| Formula | Symmetry | Functional | Average volume per atom [Å³/atom] |
|---|---|---|---|
| gamma-TiAl | P4/mmm | BEEF-vdW | 16.2 |